First-principles data

crystal & space group & system & method & remark & result \\
\hline
neutral Rb atom interacting with a neutral Sr atom in vacuum & - & lowest electronic state found, the interaction energy over the bare nuclei's repulsion & scalar-relativistic r2SCAN & not checked against measurements & screening function (0.3 Å apart) 0.132; screening function (0.35 Å apart) 0.103; screening function (0.4 Å apart) 0.0822; screening function (0.45 Å apart) 0.0672; screening function (0.5 Å apart) 0.0551; screening function (0.6 Å apart) 0.0356 \\
dissociation of adsorbed N2H4 into 2 adsorbed NH2 on Mo(110) at a Cl precoverage of 8.9 nm⁻² & - & lateral cell area: 1.12 nm² & harmonic transition-state theory on RPBE//rev-vdW-DF2 & the layer rearranges into a higher form than its reference, and a lower one may exist; the reactant is unbound in this method, so this means little & log10 of the forward rate constant in s⁻¹ (200 °C) 5.8; log10 of the forward rate constant in s⁻¹ (300 °C) 7.2; log10 of the forward rate constant in s⁻¹ (400 °C) 8.2 \\
neutral He atom interacting with a neutral Ir atom in vacuum & - & lowest electronic state found & scalar-relativistic r2SCAN & - & highest occupied orbital energy (1.4 Å apart) -5.18 eV; highest occupied orbital energy (1.5 Å apart) -5.10 eV; highest occupied orbital energy (1.6 Å apart) -5.09 eV; highest occupied orbital energy (1.8 Å apart) -4.93 eV; highest occupied orbital energy (2 Å apart) -4.84 eV; highest occupied orbital energy (2.2 Å apart) -5.21 eV \\
electron-induced dipolar dissociation of gaseous IrClBr2 into Cl⁻ and IrBr2⁺ & - & - & CCSD(T)//ωB97X-D3(BJ) & not checked against measurements; a ground state's spin is unsure & thermochemical threshold energy at 0 K 8.63 eV \\
glassy In2O3 & - & In atom (neighbours O at 2.08, 2.11, 2.14, 2.18 and 2.30 Å; nearest metal In at 3.21 Å; 2.23 Å from the defect) at an O vacancy (charge +1; the missing O was bonded to 4 In; nearest metals In at 1.9 Å, In at 2.2 Å, In at 2.2 Å, In at 2.7 Å and In at 4.0 Å) & r2SCAN & a learned potential made the glass; it may ionize in a larger cell; this form is never the stable one in HSE06 & net s spin on the atom (in its PAW sphere) 0.002 electrons; net p spin on the atom (in its PAW sphere) 0.001 electrons; net d spin on the atom (in its PAW sphere) 0.004 electrons \\
tetragonal (P42/nmc) Hf0.5Zr0.5O2 with Gd on 6.25% of the cation sites and compensating vacancies on 1.56% of the O sites & - & clamped to the polar phase's (001) plane at +2% biaxial strain, in its own lowest orientation, one quasi-random Hf15Zr15Gd2O63 cell & r2SCAN+rVV10 & the tetragonal cell is distorted, and is tetragonal only on average & volume per cation site 35.32 Å³; mean in-plane stress (positive if tensile) 0.1 GPa \\
one W atom on free-standing graphene with a divacancy whose 4 rim atoms are each terminated by one H & - & where it lands, in a periodic sheet of 74 atoms & r2SCAN+rVV10 & - & work function (on the atom's side) 4.15 eV \\
dissociative electron capture by gaseous CoCl2(C2H4) to give CoCl(C2H4) + Cl⁻ & - & - & CCSD(T)//ωB97X-D3(BJ) & not checked against measurements & thermochemical threshold energy at 0 K -0.56 eV \\
amorphous SiO2 with 4.1 OH/nm² & - & reaction O-H* + HfCl4 → O-HfCl3* + HCl at a full inhibitor layer of tris(dimethylamino)(methyl)silane (bound by SiMe(NMe2)3 + H* → SiC5H15N2* + C2H7N; 1.4 per nm²), less one molecule per cell,, 1.45 nm² cell, gas at 10 Pa & transition-state theory on r2SCAN+rVV10 & not checked against measurements; one patch of a glass that a learned potential made; the slab has a lower form; with estimated vibrations & log10 of the net rate per site in s⁻¹, ignoring competing reactions (150 °C) 4.1; log10 of the net rate per site in s⁻¹, ignoring competing reactions (250 °C) 4.1; log10 of the net rate per site in s⁻¹, ignoring competing reactions (350 °C) 4.1 \\
isolated Mo adatom on a 1T-SnS2 monolayer & - & - & HSE06//r2SCAN+rVV10 & the same calculation in r2SCAN+rVV10 missed its lab check on barriers; functionals disagree on its spin & hopping diffusion barrier in the easiest direction 1.820 eV \\
amorphous 3:2:1 indium-gallium-zinc oxide & - & O atom (bonded to 2 In and 1 Ga; 2.31 Å from the defect) at an O vacancy holding one H (charge -1; as H on metal; the missing O was bonded to 3 In and 1 Ga; nearest metals Ga at 1.6 Å, In at 1.7 Å, In at 2.3 Å, In at 2.5 Å and Ga at 3.7 Å) & HSE06 on r2SCAN geometries & such values missed their lab check; a learned potential made the glass; it may ionize in a larger cell; metals trap two of the electrons, and in HSE06 such forms are almost never as stable as charge +1 & quadrupole coupling C_Q of ¹⁷O 5.38 MHz \\
clean TiN(100) & - & reaction [C2H3O2]* + MoOCl4 → Cl* + [C2H3O2]MoOCl3* at a full inhibitor layer of acetic acid (bound by AcOH → C2H3O2* + ½ H2; 5.6 per nm²), 1.78 nm² cell & rev-vdW-DF2//r2SCAN+rVV10 & not checked against measurements; an unconfirmed saddle & transition-state energy (relative to the separated reactants) 0.60 eV \\
non-crystalline In-Ga oxide of metal composition In:Ga = 1:2 & - & 108 O atoms, defect-free, quenched sample 1 & r2SCAN & not checked against measurements; a learned potential made the glass & standard deviation over atoms of the initial-state O 1s shift 0.38 eV; lowest initial-state O 1s binding-energy shift (relative to their mean) -1.12 eV; highest initial-state O 1s binding-energy shift (relative to their mean) 0.63 eV \\
Si & Fd-3m & Zr substituting for Si at the (111) coherent twin boundary, charge 0 & HSE06 on r2SCAN geometries (VASP) & not checked against measurements; a lower structure may be missing & segregation energy (on the site nearest the fault plane, negative if bound) 0.028 eV; segregation energy (on the lowest site near the fault, negative if bound) -0.523 eV \\
amorphous Si3N4 surface with 4.3 NH2 nm⁻² and 4.3 NH nm⁻² & - & (cyclopentadienyl)trimethoxohafnium adsorbed, 1.16 nm² cell & r2SCAN+rVV10 & one patch of a glass that a learned potential made; the slab has a lower form & change in the cell's dipole moment on adsorption (positive if its positive end points outward) 0.04 e Å; zero-point correction to the adsorption energy 0.12 eV; harmonic entropy of adsorption (250 °C, 1 bar) -282 J/(mol K) \\
α-Al2O3(0001) (hydroxylated, bridging OH: 15.3 nm⁻²) & - & band of the antisymmetric deformation of CH3 bonded to Si (6 modes per cell) at the reacting site after the step O-H* + SiMe3Cl → O-SiMe3* + HCl, 1.4 nm² cell & r2SCAN+rVV10 & such values missed their lab check in r2SCAN+rVV10; the product may have lower forms & harmonic wavenumber of the band's lowest mode 1436 cm-1; harmonic wavenumber of the band's highest mode 1487 cm-1 \\
CHCHCHCCCO adsorbed on Ru(10-11) & - & - & rev-vdW-DF2 & this method missed its lab check & formation energy (against CH4(g), H2O(g) and H2(g)) 5.56 eV \\
unsupported 12-cation-layer (100) slab cleaved from ferroelectric o-ZrO2 (Pca21) & - & polar axis c, bare & r2SCAN on r2SCAN+rVV10 geometries & not checked against measurements & surface energy (mean of both faces) 1.5 J/m²; energy relative to the bulk monoclinic (P21/c) phase 252.5 meV per cation; energy of the crystal that it was cut from relative to the bulk monoclinic (P21/c) phase 50.0 meV per cation; magnitude of the difference between its faces' vacuum levels 0.00 eV \\
amorphous InGaZnO4 of low density (5.53 g/cm³) & - & Zn atom (bonded to 4 O at 1.93 to 2.02 Å), defect-free, quenched sample 6 & r2SCAN with semicore states & such values missed their lab check; a learned potential made the glass & quadrupole coupling C_Q of ⁶⁷Zn -27.4 MHz \\
neutral Mg atom interacting with a neutral Te atom in vacuum & - & lowest electronic state found, spin-unrestricted & scalar-relativistic r2SCAN & - & expectation value of S² (1.2 Å apart) 0.00; expectation value of S² (1.3 Å apart) 0.00; expectation value of S² (1.4 Å apart) 0.00; expectation value of S² (1.5 Å apart) 0.00; expectation value of S² (1.6 Å apart) 0.00; expectation value of S² (1.8 Å apart) 0.00 \\
MFM capacitor at V = 0 (film: Pca21 Hf0.5Zr0.5O2 (001), both electrodes: W (110)) & - & 8 cation planes thick, ordered alloy, bcc W strained to fit the film, abrupt single-domain model, polarization counted from cubic fluorite, with 1/2 O removed and 1/2 N added for each outermost cation at its top interface, polarized toward the top interface & HSE06 band edges on the r2SCAN+rVV10 line-up & this method missed its lab check & electron barrier (interface that the polarization points away from) 1.93 eV; electron barrier (interface that the polarization points toward) 1.65 eV; hole barrier (interface that the polarization points away from) 3.84 eV; hole barrier (interface that the polarization points toward) 4.13 eV \\
3C-SiC & F-43m & Sr on Si's site, with the pure elements as reservoirs & rev-vdW-DF2 with HSE06 band edges & not converged with the cell's size; not checked against measurements & formation energy with Fermi level in mid gap 7.65 eV; most stable charge with Fermi level in mid gap 0.00 e \\
gas-phase dissociative ionization e⁻ + SnCl3(acac) → SnCl3⁺ + acac + 2 e⁻ & - & acac: acetylacetonato & ωB97M-V//ωB97X-D3(BJ) & not checked against measurements & thermochemical threshold energy at 0 K 11.76 eV \\
S at the coincidence interface of Mo(110) with N-terminated TiN(111) & - & one solute atom per 0.98 nm², matched at 14:13 surface cells, rotated by 0.8°, TiN strained by 0.2% and -2.7% & RPBE & the same calculation in r2SCAN missed its lab check; an idealized interface, with no sites tried inside the TiN; the fracture surfaces are metastable & Rice-Wang change in the work of separation per solute atom (negative if embrittling) (solute on the Mo fracture surface) -3.83 eV \\